Task: estimate the HSE06 ΔSCF on r²SCAN+rVV10 geometries result for a surface O atom (bonded to 2 Ti; 3.5 Å below the adsorbate-free surface's top heavy atom) beside intact adsorbed acetylacetone (enol) on fluorinated anatase TiO2 (101), terminal F density 5.2 nm⁻², bridging F density 5.2 nm⁻² (adsorbed at a surface density of 0.86 × 10¹⁴ per cm²) (remark: its lab check passed, but had no case like this; a bond of the surface opens).
Answer: core-level O 1s binding energy (from the vacuum level of the adsorbate-free surface, calibrated to one measured line) 537.17 eV and core-level O 1s binding-energy shift (relative to the substrate's own line) -0.37 eV

Q: What does HSE06 on r²SCAN geometries give for an O atom (bonded to 1 In and 3 Zn; 2.93 Å from the defect) at interstitial H (charge -1; as H on metal; nearest metals Zn at 1.8 Å, In at 1.9 Å, In at 2.3 Å, Zn at 2.8 Å and Zn at 3.2 Å) in a-InZnO (In:Zn = 1:2) (remark: such values missed their lab check; a learned potential made the glass; usually not the lowest form at this charge; includes a lasting rearrangement of the glass; the sign means little, as η is near 1)?
A: The quadrupole coupling C_Q of ¹⁷O is -1.23 MHz.

Task: estimate the LAK on r²SCAN geometries result for cubic SrTiO3 (Pm-3m) doped with H on 2.08% of the O sites (1.0×10²¹ cm⁻³) (neutral dopants on a regular lattice, r2SCAN cell of the dopant-free crystal, SOC off) (remark: not checked against measurements).
Answer: dopant scattering potential for electrons (rms matrix element times cell volume, between states 0.80 Å⁻¹ apart and 0.09 eV from the band edge) 2 eV Å³

Task: estimate the r²SCAN on HSE06 geometries result for the point defect Mo_Al in wurtzite aluminum nitride in P63mc, No. 186 (charge 0, spin 1/2, about Cs symmetry, nucleus: Al with 4 N at 1.87 to 1.89 Å, 3.19 Å from the atom with the most spin, mean of 2 alike) (remark: the ground state is unsure).
Answer: quadrupole coupling eQVzz/h of ²⁷Al -1.84 MHz and net spin on the atom (in its Voronoi cell) 0.005 electrons

Task: estimate the DD-r²SCAN result for the point defect H_i in θ-aluminum oxide in C2/m, No. 12 (total magnetic moment 1 μB for q = 0 and 0 μB for q = -1) (remark: one charge is never the lowest (negative U)).
Answer: mass-weighted displacement ΔQ between the charge states (0/-1) 1.72 amu^½ Å and largest displacement of an atom between the charge states (0/-1) 0.38 Å

Task: estimate the r2SCAN result for a Zn atom (bonded to 4 O; 2.60 Å from the defect) at an O vacancy holding one H (charge -1; as H on metal; the missing O was bonded to 2 In and 2 Zn; nearest metals Zn at 1.9 Å, In at 1.9 Å, Zn at 2.1 Å, In at 2.4 Å and Zn at 2.7 Å) in amorphous In-Zn oxide (In:Zn = 1:3) (remark: not checked against measurements; a learned potential made the glass; it may ionize in a larger cell; metals trap two of the electrons, and in HSE06 such forms are almost never as stable as charge +1; without the cell's charged background, about 0.2 eV higher per unit of positive charge; with the core hole its sign may differ).
Answer: initial-state Zn 1s binding-energy shift (relative to its element's mean in the defect-free film) -0.15 eV and initial-state Zn 1s binding-energy shift (relative to the same atom without the defect) 0.11 eV

Q: What does r²SCAN molecular dynamics give for the recoil ejection of SiCl from the surface of H-passivated Si0.5Ge0.5(100)-2×1 (one H on every dimer atom) after an uptake of 0.8 HCl/nm² (outward-normal kick to the whole SiCl group, 1 Si-Si and 2 Si-Ge bonds to the surface, Si 1.93 Å below the highest atom, 1.22 nm² cell, 0 K, one trajectory, 8.763 eV recoil)?
A: The kinetic energy of the SiCl along the normal (at 118.64 fs) is 1.02 eV, the kinetic energy of the SiCl along the normal (at 147.24 fs) is 0.80 eV and the kinetic energy of the SiCl along the normal (at 182.44 fs) is 0.67 eV.

Task: estimate the r²SCAN+rVV10 result for a surface Ge atom (bonded to 3 Ge, and to Zr of the adsorbate; 0.3 Å above the adsorbate-free surface's top heavy atom) beside the adsorbed product of the step Ge-H* + ZrCp(NMe2)3 → Ge-Zr(C5H5)(NMe2)2* + HNMe2 on hydrogen-passivated Ge(100)-2×1 surface with a single H on every dimer atom (adsorbed at a surface density of 0.78 × 10¹⁴ per cm²) (remark: the product may have lower forms).
Answer: shortest bond length Ge-Ge 2.49 Å, longest bond length Ge-Ge 2.52 Å and bond length Ge-Zr (to the adsorbate) 2.86 Å

Q: What does HSE06 give for a Si vacancy near the interface of SiO2 on Si(111) (1.5 Å into the Si from interface 2, at a site bonded to 4 Si, Fermi level at the VBM of Si, against Si) (remark: one site in one model; a nearby site is lower; a lower state of another sort isn't counted; not checked against measurements)?
A: The formation energy (charge -2) is 6.17 eV.

Task: estimate the r²SCAN+rVV10 result for the band of the Pt-C stretch of CH3 bonded to Pt (mixed with the Pt-C stretch of CH3 bonded to two Mo and Pt; one mode per cell) at the reacting site after the step Pt(MeCp)Me3 → Pt(MeCp)Me2* + Me* on uncovered (110) face of molybdenum (1.1 nm² surface cell) (remark: other bonds also changed, which the equation doesn't show; the product may have lower forms).
Answer: mean length of the stretching bonds 2.112 Å, Cartesian force constant between the bond's two atoms (along the bond) 7.6 eV/Å² and share of the named motion in the band 65 %

Task: estimate the PBE0-D3(BJ) on r²SCAN+rVV10 geometries result for the reaction Si-C + H2S → Si-SH + H-C of one molecule with one Si-C bond in CH2-bridged OSG (SiCOH) with CH2 at 25% of the bridging sites (modeled as Si32C16O48H32) (attack at the Si of one SiO3C1 unit, 1.84 Å bond taken as typical, leaving C attached to 2 H and 2 Si at 110°, 110° and 110° to this bond) (remark: not checked against measurements; the glass is a bond-switching model).
Answer: energy of the molecule beside the bond before it reacts (relative to the free gas and the empty glass) -0.52 eV

Task: estimate the r²SCAN+rVV10 result for MoS2 in P63/mmc (2H polytype, in shear on (0001) along [2-1-10], other stresses relaxed).
Answer: shear modulus (at small strain) 15.5 GPa

Task: estimate the RPBE on rescaled r²SCAN geometries result for He_i migration in IrAl in Pm-3m, No. 221 (remark: not checked against measurements; the real crystal is probably full of vacancies, unlike this ideal one).
Answer: migration barrier for diffusion in three dimensions (without zero-point energy) 0.86 eV and migration barrier for diffusion in three dimensions (with zero-point energy from r2SCAN) 0.80 eV

Q: What does PBEsol at r²SCAN's lattice give for the point defect P_S in cubic zinc sulphide (charge -1, Td symmetry, local vibrational mode: the 2nd highest of 2, mostly of atoms other than the defect's P, in a phonon gap) (remark: its lab check passed, but had no case like this)?
A: The harmonic wavenumber (64-site cell, one k-point) is 220 cm-1.

Task: estimate the PW6B95-D3(BJ)//ωB97X-D3(BJ) result for the post-reaction complex of the ligand exchange NbH2F3 + AlH3 → NbH3F2 + AlH2F in the gas phase (total electron spin 0) (remark: not checked against measurements).
Answer: enthalpy at 298 K relative to the separated reactants -174.4 kJ/mol

Task: estimate the HSE06 result for the (C_O + Cu_i) complex in alpha-quartz silica (total magnetic moment 2 μB for q = +1 and 1 μB for q = 0) (remark: the spin is unsure).
Answer: mass-weighted displacement ΔQ between the charge states (+1/0) 8.53 amu^½ Å and largest displacement of an atom between the charge states (+1/0) 0.99 Å

Q: What does DD-r²SCAN give for Mg on Ga's site next to P on N's site in wurtzite GaN in P63mc (in its lowest form at each charge) (remark: not checked against measurements)?
A: The lowest principal value of the elastic dipole (positive if it expands the crystal) (charge 0) is 12.8 eV, the middle principal value of the elastic dipole (positive if it expands the crystal) (charge 0) is 25.2 eV and the highest principal value of the elastic dipole (positive if it expands the crystal) (charge 0) is 25.2 eV.

Q: What does rev-vdW-DF2//r²SCAN+rVV10 give for the etch step (*C)3CH + I(g) → (*C)3C• + HI(g) (I• taking H) on diamond(111) with H on all top C atoms, one apiece (0.88 nm² supercell) (remark: r2SCAN+rVV10 missed its lab check on barriers; no saddle was found; semilocal DFT tends to lower or remove radicals' barriers; the gas has taken charge in one state, which semilocal DFT tends to put too low)?
A: The activation barrier (from the adsorbed state) is 1.81 eV.

Task: estimate the r2SCAN result for heavily doped Si (Fd-3m) with Be substituting for 0.781% of the host atoms (3.9×10²⁰ cm⁻³) (periodically repeated neutral dopants, lattice constants fixed at the undoped r2SCAN values) (remark: the same calculation in HSE06 missed its lab check).
Answer: change from spin-orbit coupling in the optical effective mass (undoped host with as many holes in rigid bands) 2 %

Q: What does rev-vdW-DF2//r²SCAN+rVV10 give for the reaction NH3(g) → N(surface) + 3/2 H2(g) on clean Al(100) surface after uptake of 18.9 N atoms/nm² (1.27 nm² supercell) (remark: r2SCAN+rVV10 missed its lab check; a rebuilt layer, which a real surface needn't reach)?
A: The mean reaction energy (from zero up to this coverage) is -1.47 eV.

Q: What does ωB97M-V/SMD//B3LYP-D4 give for the breaking of the Si-N bond of the SiN_x model cluster Si(OH)2F-NHSiH3 by the H3PO4/H3O⁺ pair in water (associative reaction path, 1 M etchant as a preformed complex, 3 added explicit waters) (remark: this method missed its lab check; ωB97M-V's Si-N barriers are far below those from measured etch rates)?
A: The Gibbs energy barrier at 25 °C (largest rise from the reactants or any minimum reached first) is 28.2 kJ/mol and the log10 of the Eyring rate per bond in s⁻¹ (25 °C, 1 mol/L of preassociated etchant) is 7.8.

Q: What does transition-state theory on r²SCAN+rVV10 give for a single Sn adatom at a close-packed step on the Ir(100) surface (remark: this method missed its lab check on barriers)?
A: The rate per path of hopping along the step's foot (25 °C) is 690 s⁻¹, the rate per path of hopping along the step's foot (100 °C) is 61000 s⁻¹, the rate per path of hopping along the step's foot (250 °C) is 9.9e+06 s⁻¹ and the rate per path of hopping along the step's foot (400 °C) is 1.7e+08 s⁻¹.

Q: What does harmonic transition-state theory on r²SCAN+rVV10//rev-vdW-DF2 give for the reaction HI* → H* + I* on Ru(0001) precovered with 1.3 dmbd per nm² (1.59 nm² cell, dmbd: 2,3-dimethylbutadiene) (remark: the same calculation in rev-vdW-DF2 missed its lab check on clean surfaces' barriers; any barrier to entering the layer is left out)?
A: The log10 of the reaction probability per collision from the gas (300 °C, if the layer doesn't block it) is 0.0.

Task: estimate the PBE0-D3(BJ) on r²SCAN+rVV10 geometries result for the reaction Hf-O + H2S → Hf-SH + H-O of one molecule with one Hf-O bond in amorphous-phase HfSiO4 (attack on Hf bonded to 6 O, cleaving one typical 2.02 Å bond to O that links 3 Hf, at 113° and 147° to that bond) (remark: a learned potential made the glass; the attacked bond doesn't fully break).
Answer: calculated gap of the cell at Γ (at the transition state) 6.23 eV and calculated gap of the cell at Γ (in the product) 5.60 eV

Task: estimate the rev-vdW-DF2 result for the band of the C-N stretch of N bonded to C and Mo (mixed with the rock of CH3 bonded to C; skeletal bend at C bonded to three C and N; the 2nd highest in wavenumber of 3 such; one mode per cell) at the reacting site after the step Si-H* + Mo(NtBu)2(NMe2)2 → Si-Mo(NtBu)2(NMe2)* + HNMe2 on Si(100)-(2×1), with one H on each dimer atom (1.2 nm² cell) (remark: the product may have lower forms).
Answer: mean length of the stretching bonds 1.452 Å

Q: What does PBEsol ΔSCF on HSE06 geometries give for an O atom (bonded to 1 H at 0.98 Å, 1 Ga at 1.99 Å and 1 In at 2.20 Å; bonded to the added H; 5.3 Å into the amorphous InGaZn4O7 from the interface) at Al on Zn's site with added H (charge +2; 3.6 Å into the amorphous InGaZn4O7 from the interface) in a stack of HfO2 on InGaZn4O7 (both amorphous) (remark: atoms' shifts narrowly missed their lab check; one small model of the interface)?
A: The core-level O 1s binding-energy shift (relative to the mean line inside the amorphous InGaZn4O7 without the defect) is 1.71 eV, the initial-state part of the O 1s shift (relative to the mean line inside the amorphous InGaZn4O7 without the defect) is 1.00 eV and the final-state (screening) part of the O 1s shift (relative to the mean line inside the amorphous InGaZn4O7 without the defect) is 0.71 eV.

Task: estimate the rev-vdW-DF2 result for an ordered monolayer of the thiol C6H6S (R-SH → RS* + ½ H2, R = phenyl) on clean Cu(110) single-crystal surface (3.72 molecules/nm², 1 per cell) (remark: this kind of calculation missed its lab check; without the metal adatoms that real thiolates bind).
Answer: monolayer thickness (from the uncoated surface's top atom to the molecules', not counting H) 4.7 Å

Task: estimate the r²SCAN-D4//ωB97X-D3(BJ) result for the homogeneous gas reaction in which Ni(CH2CHCH2)2 and SiCl(CH3)3 swap ligands to yield Ni(CH2CHCH2)Cl and Si(CH2CHCH2)(CH3)3 (remark: not checked against measurements).
Answer: activation enthalpy at 298 K (from separated reactants, singlet path) 101.2 kJ/mol

Q: What does r²SCAN+rVV10 on rescaled rev-vdW-DF2 geometries give for one tin atom incorporated on the silicon sublattice of ScSi at 0.4 Å below the scandium-terminated (010) face (in the c < a < b setting) (remark: the same calculation in rev-vdW-DF2 missed its lab check on pure metals)?
A: The substitution energy (Sn taken from solid α-Sn, Si returned to solid Si) is 0.39 eV.

Q: What does r2SCAN give for a Zn atom (bonded to 4 O; to 5 O without the defect; 3.24 Å from the defect) at an O vacancy (charge 0; the missing O was bonded to 1 In and 2 Ga; nearest metals Ga at 1.5 Å, Ga at 1.8 Å, In at 2.9 Å, In at 2.9 Å and Zn at 3.2 Å) in amorphous mixed oxide of indium, gallium and zinc in the atomic proportions 1:2:1 (remark: such values missed their lab check; a learned potential made the glass)?
A: The quadrupole coupling C_Q of ⁶⁷Zn is 17.0 MHz and the field-gradient asymmetry η is 0.62.

Q: What does r2SCAN give for the point defect As_O in B-tantala (site 8f (2 × Ta, mean bond length 1.92 Å))?
A: The Bader charge of the As atom (defect charge +7) is 2.92 e.

Q: What does CCSD(T)//ωB97X-D3(BJ) give for the gas-phase dissociative electron attachment e⁻ + SiCl3(NEtMe) → SiCl3 + NEtMe⁻ (remark: not checked against measurements)?
A: The thermochemical threshold energy at 0 K is 3.62 eV.